When the (Si_Ga + v_Ga) complex in InGaZnO₄ (P2/m) (Ga and Zn ordered in rows, charge -1, spin 1/2, about C1 symmetry, nucleus: O with 3 In at 2.09 to 2.11 Å, 3.17 Å from the atom with the most spin) is calculated with DFT-HSE06 (remark: this charge is never the stable one), the principal ¹⁷O hyperfine value (smallest in size) is -0.78 MHz, the principal ¹⁷O hyperfine value (middle in size) is -0.96 MHz, the principal ¹⁷O hyperfine value (largest in size) is -13.3 MHz and the core-polarization part of the isotropic ¹⁷O hyperfine coupling is 3.34 MHz.
We ran DFT-HSE06 on F on O's site next to a vacancy of O in monoclinic HfO2 (P21/c) (charge 0, spin 1/2, on the O site with 4 Hf at a mean 2.20 Å and the O site with 3 Hf at a mean 2.08 Å, about C1 symmetry, nucleus: O with 4 Hf at 2.11 to 2.25 Å, 3.92 Å from the atom with the most spin) and found that its principal ¹⁷O hyperfine value (smallest in size) is -2.15 MHz, its principal ¹⁷O hyperfine value (middle in size) is -2.65 MHz, its principal ¹⁷O hyperfine value (largest in size) is -12.9 MHz and its core-polarization part of the isotropic ¹⁷O hyperfine coupling is 2.11 MHz.
When the (B_Si + B_Si) complex in alpha-quartz SiO₂ (charge -1, spin 1/2, about C1 symmetry, nucleus: O with 2 B at 1.59 to 1.61 Å, with the most spin) is calculated with DFT-HSE06, the principal ¹⁷O hyperfine value (smallest in size) is 70.6 MHz, the principal ¹⁷O hyperfine value (middle in size) is 72.7 MHz, the principal ¹⁷O hyperfine value (largest in size) is -333 MHz and the core-polarization part of the isotropic ¹⁷O hyperfine coupling is 113 MHz.
When a Cu_In center in bixbyite In₂O₃ (Ia-3) (charge -1, spin 1/2, on the In site with 6 O at a mean 2.19 Å, about C2 symmetry, nucleus: O with 1 Cu at 1.99 Å and 3 In at 2.18 to 2.21 Å, 1.99 Å from the atom with the most spin, mean of 2 alike) is calculated with DFT-HSE06, the principal ¹⁷O hyperfine value (smallest in size) is -33.0 MHz, the principal ¹⁷O hyperfine value (middle in size) is -33.0 MHz, the principal ¹⁷O hyperfine value (largest in size) is -68.3 MHz and the core-polarization part of the isotropic ¹⁷O hyperfine coupling is 9.14 MHz.
We ran DFT-HSE06 on a C_O center in monoclinic ZrO₂ (charge +3, spin 1/2, on the O site with 3 Zr at a mean 2.09 Å, about C1 symmetry, nucleus: O with 1 C at 1.39 Å and 3 Zr at 2.21 to 2.65 Å, 1.39 Å from the atom with the most spin) and found that its principal ¹⁷O hyperfine value (smallest in size) is 2.82 MHz, its principal ¹⁷O hyperfine value (middle in size) is 6.28 MHz, its principal ¹⁷O hyperfine value (largest in size) is -40.6 MHz and its core-polarization part of the isotropic ¹⁷O hyperfine coupling is 10.9 MHz.
When a Mg_Ti center in tetragonal SrTiO₃ (I4/mcm) (charge -1, spin 1/2, about C1 symmetry, nucleus: O with 2 Ti at 1.90 to 2.06 Å and 4 Sr at 2.75 to 2.79 Å, 5.18 Å from the atom with the most spin) is calculated with DFT-HSE06 (remark: this charge is never the stable one; some of the distortion may be the host's own), the principal ¹⁷O hyperfine value (smallest in size) is 0.70 MHz, the principal ¹⁷O hyperfine value (middle in size) is 0.80 MHz, the principal ¹⁷O hyperfine value (largest in size) is -17.9 MHz and the core-polarization part of the isotropic ¹⁷O hyperfine coupling is 5.39 MHz.
When the (Si_Ga + v_Ga) complex in beta-Ga₂O₃ (charge -1, spin 1/2, on the Ga site with 4 O at a mean 1.84 Å and the Ga site with 4 O at a mean 1.84 Å, about Cs symmetry, nucleus: O with 3 Ga at 1.84 to 1.95 Å, 2.47 Å from the atom with the most spin) is calculated with DFT-HSE06 (remark: this charge is never the stable one), the principal ¹⁷O hyperfine value (smallest in size) is -1.96 MHz, the principal ¹⁷O hyperfine value (middle in size) is -2.04 MHz, the principal ¹⁷O hyperfine value (largest in size) is -26.9 MHz and the core-polarization part of the isotropic ¹⁷O hyperfine coupling is 6.44 MHz.
We ran DFT-HSE06 on a Cᵢ center in alpha-Al₂O₃ (R-3c) (charge +3, spin 1/2, about C1 symmetry, nucleus: O with 4 Al at 1.86 to 1.98 Å, 2.44 Å from the atom with the most spin) (remark: a lower, rearranged state exists) and found that its principal ¹⁷O hyperfine value (smallest in size) is -8.86 MHz, its principal ¹⁷O hyperfine value (middle in size) is -8.87 MHz, its principal ¹⁷O hyperfine value (largest in size) is -29.0 MHz and its core-polarization part of the isotropic ¹⁷O hyperfine coupling is 4.92 MHz.
When the (Cu_Zn + v_Zn) complex in wurtzite ZnO (P6₃mc) (charge +1, spin 2, about C1 symmetry, nucleus: O with 3 Zn at 2.01 Å, 5.11 Å from the atom with the most spin) is calculated with DFT-HSE06 (remark: the ground state is unsure; sensitive to the k-mesh), the principal ¹⁷O hyperfine value (smallest in size) is 17.8 MHz, the principal ¹⁷O hyperfine value (middle in size) is 17.9 MHz, the principal ¹⁷O hyperfine value (largest in size) is -76.8 MHz and the core-polarization part of the isotropic ¹⁷O hyperfine coupling is 27.2 MHz.
We ran DFT-HSE06 on a vacancy of Ti in rutile TiO2 (P42/mnm) (charge -1, spin 1/2, about C1 symmetry, nucleus: O with 1 O at 1.30 Å and 1 Ti at 2.24 Å, part of the defect and with the most spin) (remark: this charge is never the stable one; the state is in doubt) and found that its principal ¹⁷O hyperfine value (smallest in size) is 42.9 MHz, its principal ¹⁷O hyperfine value (middle in size) is 48.1 MHz, its principal ¹⁷O hyperfine value (largest in size) is -243 MHz and its core-polarization part of the isotropic ¹⁷O hyperfine coupling is 80.4 MHz.
When F on O's site next to interstitial H in Si2N2O (Cmc21) (charge -1, spin 1/2, about Cs symmetry, nucleus: O with 2 Si at 1.63 Å, 3.66 Å from the atom with the most spin) is calculated with DFT-HSE06 (remark: this charge is never the stable one), the principal ¹⁷O hyperfine value (smallest in size) is -1.90 MHz, the principal ¹⁷O hyperfine value (middle in size) is -1.93 MHz, the principal ¹⁷O hyperfine value (largest in size) is -6.94 MHz and the core-polarization part of the isotropic ¹⁷O hyperfine coupling is 1.19 MHz.
We ran DFT-HSE06 on a vacancy of Mg in MgO (Fm-3m) (charge +1, spin 3/2, about C2v symmetry, nucleus: O with 6 Mg at 2.07 to 2.15 Å, 2.95 Å from the atom with the most spin, mean of 4 alike) (remark: HSE06, which gave the structure, may spread the hole too far) and found that its principal ¹⁷O hyperfine value (smallest in size) is 1.06 MHz, its principal ¹⁷O hyperfine value (middle in size) is 1.08 MHz, its principal ¹⁷O hyperfine value (largest in size) is -3.79 MHz and its core-polarization part of the isotropic ¹⁷O hyperfine coupling is 1.28 MHz.